| formula | space group | system | method | remark | result |
|---|---|---|---|---|---|
| Cd2Zn2S3Te | R3m | I substituting for Te, 1 in 4 | optB86b-vdW | - | calculated gap between filled and empty levels 0.000 eV |
| SnGe5Si8 | Cm | neutral missing germanium atom (next to 3 Ge and 1 Si), 42-atom cell | GGA-PBEsol | doubtful: a label or description may not fit the structure that was computed | calculated gap between filled and empty levels 0.000 eV |
| Rb2K2CdP2 | R-3m | barium-on-rubidium substitution, 1 in 8 | r²SCAN+D3(BJ) | - | calculated gap between filled and empty levels 0.000 eV |
| beta-MgMoO4 | - | tin-on-molybdenum substitution (site 2 of 2), 1 in 4 | DD-r²SCANH | - | calculated gap between filled and empty levels 3.793 eV; net spin moment of the cell 2 μB; largest spin moment on one atom 0.817 μB |
| hexagonal WO3 | P6/mmm | hafnium-on-tungsten substitution, 11.1% Hf | HSE06 | - | calculated gap between filled and empty levels 0.000 eV |
| ordered In0.25Ga0.75P0.375As0.625 | P1 | neutral arsenic-on-gallium antisite defect (site 4 of 6), 32-atom cell | GGA-PBEsol | - | calculated gap between filled and empty levels 0.000 eV |
| NaBa4CuC2O10 | I-42m | neutral native barium interstitial, 36-atom cell | r²SCAN | - | calculated gap between filled and empty levels 0.760 eV |
| PbSnSSe | P2/m | gallium-on-lead substitution (next to 4 S and 2 Se), 1 in 8 | r²SCAN+rVV10 | - | calculated gap between filled and empty levels 0.000 eV |
| Mg3Ga2Si3N8 | P-4 | nickel-on-gallium substitution (site 1 of 2), 1 in 4 | N12 | - | calculated gap between filled and empty levels 0.581 eV |
| ordered Hg0.875Zn0.125Te | Amm2 | neutral native tellurium interstitial, 32-atom cell | HSE06 | doubtful: the cell, or its vacuum, may be too small for this result | calculated gap between filled and empty levels 0.000 eV |
| defect antifluorite Li6CoO4 | - | - | GGA-PBEsol | - | calculated gap between filled and empty levels 0.470 eV |
| HfTi2SiO8 | Cmm2 | Bi substituting for Ti (site 2 of 2), 1 in 4 | optB88-vdW | - | calculated gap between filled and empty levels 0.000 eV |
| K2HgTe2 | Ibam | bismuth-on-tellurium substitution, 1 in 12 | optPBE-vdW | - | calculated gap between filled and empty levels 0.175 eV |
| Ga4Al2PSb5 | P3m1 | germanium-on-gallium substitution (site 4 of 4), 1 in 12 | LDA | - | calculated gap between filled and empty levels 0.000 eV |
| 3R-InSe | - | iridium-on-selenium substitution (site 1 of 2), 25% Ir | HSE06+D3(BJ) | - | calculated gap between filled and empty levels 0.000 eV |
| NaGaBr4 | Pnma | neutral missing bromine atom (site 2 of 3), 24-atom cell | DD-RSH-CAM | - | calculated gap between filled and empty levels 3.330 eV; net spin moment of the cell 1 μB; largest spin moment on one atom 0.283 μB |